Computed values

DFT-PBE gives orthorhombic iron disulphide (remark: doubtful) a reciprocal of the direction-averaged inverse hole effective mass of 0.955 m_0.

DFT-PBEsol gives GaAlO3 (#8) (remark: doubtful) a reciprocal of the direction-averaged inverse hole effective mass of 3.760 m_0.

PBE+D3 gives ordered Sb2Se1.5Te1.5 (#31) a reciprocal of the direction-averaged inverse hole effective mass of 0.799 m_0.

DFT-r2SCAN predicts that Pb3Zr2TiO9 (#6) has a reciprocal of the direction-averaged inverse hole effective mass of 0.596 m_0.